Calculated properties

When the W-Fe-Al compound WFe5Al4 in P4/mmm, #123 is calculated with r²SCAN (remark: doubtful: it relaxed to a cell whose proportions differ from the given one's by over 8%), the formation energy is -0.07 eV per atom.
We ran PET-OMat-S (machine-learned potential) on a neutral V_Au center in Pd-Au-Cu compound Pd5AuCu2 in I4/mmm, #139 (32-atom cell, from the pure elements) and found that its formation energy is 1.39 eV.
We ran PET-MAD-S 1.6 (machine-learned potential) on Cs4Rb4ZnHgBi4 in C2/m and found that its formation energy is -0.51 eV per atom.
When a (11-20)-oriented surface of GaAlPAs in P3m1, #156 (3.9 Å film) is calculated with HSE06, the ionization energy is 6.20 eV.
When Fe5Si3 in Cmmm is calculated with r²SCAN, the calculated band gap is 0.00 eV. Experiment gives Fe5Si3 (P63/mcm) a band gap of 0 eV (metallic, no gap).
We ran r²SCAN on the (110) surface of Sc5Co2 in C2/c (10.8 Å film) and found that its surface energy is 1.46 J/m².
When a sheet of Pt3Se4Te2 in Cm (1 layer) is calculated with HSE06+D3(BJ) (remark: doubtful), the electron affinity is 3.82 eV.
When a neutral V_Ga center (site 5 of 5) in Ga5Al2P5As2 in Cm, #8 (28-atom cell, from the pure elements) is calculated with LDA, the formation energy is 4.36 eV.
We ran PBEsol on a (100) film of BaMgAsF (about 11 Å thick (on the ordered crystal's own axes)) and found that its ionization energy is 3.81 eV.
We ran r²SCAN on the Sc-Nb-Rh compound ScNb2Rh9 in P4/mmm, #123 and found that its formation energy is -0.61 eV per atom.
When CuZn2BSe4 in C2, #5 is calculated with r²SCAN, the calculated band gap is 1.40 eV.
We ran r²SCAN on a Pb_Mg center in MgLaNi2As2 (magnesium lanthanum nickel arsenide) in C2/m, #12 (1 in 4) and found that its lattice constant a is 7.047 Å, its lattice constant b is 4.066 Å, its lattice constant c is 7.775 Å, its mean distance from the doped site to its 12 nearest neighbours is 2.983 Å and its change in volume per atom is 7.197 %.
We ran r2SCAN+SOC on a neutral B_i center in La-Ag compound LaAg5 in F-43m, #216 (24-atom cell) and found that its density of states within about 0.4 eV of the Fermi level is 0.452 states/eV per atom.
We ran HSE06 on a (110)-oriented surface of chalcopyrite CuBSe2 (3.7 Å film) and found that its electron affinity is 3.43 eV.
When a (100)-oriented surface of CaRh2GaSi (calcium rhodium gallium silicide) in I4mm, #107 (4.1 Å film) is calculated with r2SCAN+D3(BJ), the work function is 4.10 eV.
When a (11-20)-oriented surface of K2AgAuTe2 (potassium silver gold telluride) in P-6m2, #187 (4.7 Å film) is calculated with HSE06, the ionization energy is 4.47 eV.
We ran optPBE-vdW on CsAgTeCl6 in P312, #149 (remark: doubtful: it includes the strain energy of another functional's geometry) and found that its formation energy is -1.07 eV per atom.
When a neutral V_Si center (next to 2 Ge, 1 Si and 1 Sn) in Sn3Ge4Si5 in P1, #1 (24-atom cell) is calculated with HSEsol, the density of states within about 0.4 eV of the Fermi level is 0.157 states/eV per atom.
We ran HISS on a neutral Sr_Zn center in Sr2Zn2Sb2O in P63/mmc, #194 (42-atom cell) and found that its calculated widest gap near the Fermi level is 1.259 eV and its calculated gap between filled and empty levels is 1.259 eV.
When a Bi_Se center (site 4 of 4) in Pt3TeSSe4 in P3m1, #156 (1 in 16) is calculated with optB88-vdW (remark: doubtful: it includes the strain energy of another functional's geometry), the substitution energy is 0.46 eV.
When Sn substituting for As in Ti2As in Pnma (1 in 8) is calculated with optB88-vdW (remark: doubtful: it includes the strain energy of another functional's geometry), the substitution energy is 2.08 eV.
We ran r²SCAN on a neutral Zr vacancy in Zr2Ru3In in P4/mmm (24-atom cell) and found that its density of states within about 0.4 eV of the Fermi level is 0.659 states/eV per atom.
We ran mBEEF on a neutral V_Rh center (4-fold site) in Ti2FeRh5B2 (titanium iron rhodium boride) in P4/mbm, #127 (40-atom cell) and found that its density of states within about 0.4 eV of the Fermi level is 0.584 states/eV per atom and its largest spin moment on one atom is 3.344 μB.
We ran r²SCAN on a (010)-oriented surface of Nb-Fe compound Nb8Fe in Fmmm, #69 (19.4 Å film) and found that its density of states within about 0.2 eV of the Fermi level is 0.919 states/eV per atom.
When the (100) surface of Rb2NbO3F in I4mm (6.0 Å film) is calculated with PBEsol, the ionization energy is 4.21 eV.
We ran HSE06 on a Nb_Ta center in Ti-Ta-Mo-Al compound TiTaMoAl in P4mm, #99 (1 in 8) (remark: doubtful: it includes the strain energy of another functional's geometry) and found that its substitution energy is 0.01 eV.
When Mg2SeTe in R3m, #160 is calculated with PET-OMat-S (machine-learned potential), the formation energy is -1.04 eV per atom.
When a (100)-oriented surface of ErPdAsP in P4/nmm, #129 (3.9 Å film) is calculated with PBEsol+SOC, the surface energy is 1.01 J/m².
When Ta4N5 (tantalum nitride) in I4/m, #87 is calculated with HSE03, the density of states within about 0.4 eV of the Fermi level is 0.150 states/eV per atom.
We ran r2SCANh on a neutral Al_In center (site 2 of 2) in In3AlP2Sb2 in Amm2, #38 (32-atom cell) and found that its calculated widest gap near the Fermi level is 0.854 eV and its calculated gap between filled and empty levels is 0.854 eV.
We ran r²SCAN on IrSb2 (iridium antimonide) in P21/c, #14 and found that its volume is 22.4 Å³ per atom.
When a (11-20)-oriented surface of ZnIn4P4S in R3m, #160 (8.2 Å film) is calculated with PBEsol+U (remark: doubtful: it includes the strain energy of another functional's geometry), the surface energy is 0.61 J/m².